Formula, Space group, Case, Functional, Result
AgLiNaSb, P63mc, (0001)-plane biaxial strain: -1%, DFT (PBEsol), wavenumber of the lowest-lying optical phonon at the Brillouin zone centre (negative if imaginary) 50.34 cm^-1
Ti4TaRu3Al2, P4mm, -, HSE06 hybrid DFT, density of states within about 0.2 eV of the Fermi energy 0.734 states/eV per atom
Cd2HgTe4Zn, I-4, -, r2SCAN meta-GGA, E_form -0.47 eV/atom
BrHIY, P63mc, -1% uniaxial strain parallel to [0001], PET-OMAD-S+D3(BJ) (machine-learned potential), average volume per atom 22.0 Å3/atom